Simulation summary

Compound & System & Theory & Remark & Length of the Si–Si bond [Å] & min. Si-Ge bond distance [Å] & Si-Ge bond length (max) [Å] & Si–C(ads) bond length [Å] \\
\hline
adsorbate-free (100) surface of Si0.5Ge0.5 with p(2×2)-ordered tilted dimers & surface Si atom (bonded to Si and 2 Ge, and to C of the adsorbate; 0.5 Å below the adsorbate-free surface's top heavy atom) beside reacted Pt(MeCp)Me3 (split into C8H13Pt (on Ge and Si) and CH3 (on Si)), adsorbate coverage of 0.82 per nm² & r²SCAN+rVV10 & one random arrangement of the alloy; other products may be lower & 2.35 & 2.40 & 2.56 & 2.03 \\